Calculated properties

Crystal & Symmetry & Case & Functional & Result \\
\hline
Cu5Pt6As(001) surface & Immm, orthorhombic & thickness t = 11.8 Å & r²SCAN & mean distance to the nearest neighbour 2.569 Å; distance between the film's outermost nuclei 10.36 Å; shortest distance between two atoms 2.503 Å \\
PtZnIn & - & (110) film, about 11 Å thick, with Ga for the outermost In & GGA-PBEsol & mean distance to the nearest neighbour 2.547 Å; height between the outermost atoms 8.340 Å; distance from a replaced site to the nearest atom of the rest of the film 2.450 Å \\